crystal & symmetry & case & theory & E_form [eV] \\
\hline
tetragonal TlPt5P & No. 123 & neutral Tl-on-P antisite (TlP), vs. pure elements, 28 atoms/cell & r2SCAN & 3.3 \\